First-principles data

derived from r²SCAN and from AFQMC on cohesion (with the RPA's size correction) predicts that chalcopyrite CaGeN2 has a volumetric cohesive energy E_coh/V from auxiliary-field QMC of 0.355 eV/Å³.
derived from r²SCAN and from AFQMC on cohesion (with the RPA's size correction) predicts that AlYCO (No. 186) has a volumetric cohesive energy E_coh/V from auxiliary-field QMC of 0.481 eV/Å³.
derived from r²SCAN and from AFQMC on cohesion (with the RPA's size correction) gives magnesium niobium nitride (Mg2NbN3) (No. 15) a volumetric cohesive energy E_coh/V from auxiliary-field QMC of 0.436 eV/Å³.
derived from r²SCAN and from AFQMC on cohesion (with the RPA's size correction) predicts that magnesium zirconium nitride (MgZrN2) (No. 141) has a volumetric cohesive energy E_coh/V from auxiliary-field QMC of 0.518 eV/Å³.
derived from r²SCAN and from AFQMC on cohesion (with the RPA's size correction) predicts that MgB2O4 (No. 15) has a volumetric cohesive energy E_coh/V from auxiliary-field QMC of 0.807 eV/Å³.